DFT results

CH3C(CH)O* → CH3CO* + CH* on Ir(111)
functional: harmonic transition-state theory on rev-vdW-DF2
remark: this method missed its lab check on barriers
log10 of the rate constant of the forward reaction in s⁻¹ at 200 °C: 6.7
log10 of the rate constant of the forward reaction in s⁻¹ at 300 °C: 7.7
log10 of the rate constant of the forward reaction in s⁻¹ at 400 °C: 8.4
log10 kb (s⁻¹ per site, unit coverages) at 300 °C: 2.5

TiN(111), with a full layer of O in the places of the next N, and H on one O in three, N atom (in N2, which has no bond to the surface; bonded to N; accepting an H bond from O; one of 2 alike) of reacted N2O (split into N2 (with no bond to the surface) and O (on Ti)), coverage 1.08 per nm²
functional: r2SCAN ΔSCF on r2SCAN+rVV10 geometries
remark: not checked against measurements; an idealized termination; other products may be lower
initial-state part of the N 1s XPS chemical shift relative to nitrogen bonded to one neighboring nitrogen in N2O vapor (work function of the surface before adsorption added): -0.25 eV

amorphous SiO2 with 4.1 OH per nm², bis(diethylamino)silane adsorbed, 1.45 nm² cell
functional: transition-state theory on r2SCAN+rVV10
remark: not checked against measurements; one patch of a glass that a learned potential made; the reference surface relaxed to a lower form; the slab has a lower form
Arrhenius parameter Ea of molecular desorption at 250 °C: 1.07 eV
lg(A/s⁻¹) for desorption of the undissociated molecule, T = 250 °C: 19.6
common logarithm of k_des in s⁻¹ for the molecularly adsorbed species leaving intact at 150 °C: 6.8
common logarithm of k_des in s⁻¹ for the molecularly adsorbed species leaving intact at 250 °C: 9.2
common logarithm of k_des in s⁻¹ for the molecularly adsorbed species leaving intact at 350 °C: 10.9
common logarithm of k_des in s⁻¹ for the molecularly adsorbed species leaving intact at 450 °C: 12.0

beta-Si3N4 (P6_3/m), oxygen–germanium defect pair (O(N)–Ge(Si)), charge 0, spin 1/2, on the N site with 3 Si at a mean 1.73 Å, about Cs symmetry, nucleus: Ge with 3 N at 1.84 to 1.86 Å, part of the defect and with the most spin
functional: DFT-HSE06
remark: this charge is never the stable one
CQ(⁷³Ge): 6.53 MHz
EFG asymmetry parameter η: 0.32
integrated spin magnetization in the atom's Voronoi volume: 0.529 electrons
atomic s spin population ρs (PAW sphere): 0.145 electrons
PAW-sphere p spin population of the atom: 0.191 electrons
d-orbital spin population in the atom's PAW sphere: 0.009 electrons

adsorbed layer of CH on Si-terminated TaSi2(10-12), 1.53 nm² cell
functional: r2SCAN+rVV10//rev-vdW-DF2
remark: not checked against measurements
mean energy of formation per adsorbate from CH4(g) and H2(g) at 0.7 per nm²: 0.77 eV
mean energy of formation per adsorbate from CH4(g) and H2(g) at 2.0 per nm²: 0.79 eV
mean energy of formation per adsorbate from CH4(g) and H2(g) at 3.9 per nm²: 0.93 eV
mean energy of formation per adsorbate from CH4(g) and H2(g) at 5.9 per nm²: 1.09 eV

solid Si5H8Cl4 (SMILES Cl[SiH2][Si]([SiH2]Cl)([SiH2]Cl)[SiH2]Cl), molecular crystal, space group I-4, 1 formula unit per primitive cell
functional: rev-vdW-DF2
remark: this method missed its lab check on differences between like compounds; this functional's sublimation energies depend on the pseudopotentials
energy of sublimation in the static-lattice approximation: 122.0 kJ/mol
enthalpy of sublimation at 298 K: 115.6 kJ/mol
crystal dissociation energy into unrelaxed monomers: 139.7 kJ/mol
molecular relaxation energy (gas-phase minimum minus isolated molecule at its crystal geometry): -17.8 kJ/mol

the gas-phase dissociative electron attachment e⁻ + Pd(PF3)3 → Pd(PF3)2⁻ + PF3
functional: B2GP-PLYP-D3(BJ)//ωB97X-D3(BJ)
remark: not checked against measurements
thermodynamic energy threshold E_thr at 0 K: 0.32 eV

aqueous half-reaction [VO(OH)(H2O)4]²⁺ + e⁻ ⇌ [VO(OH)(H2O)4]⁺
functional: r2SCAN-D4/SMD//B3LYP-D4 with no outer waters and a literature proton hydration energy
remark: the same calculation in ωB97M-V/SMD missed its lab check; the method's mean absolute error on like measurements is 0.26 V
standard reduction potential vs. SHE: 1.12 V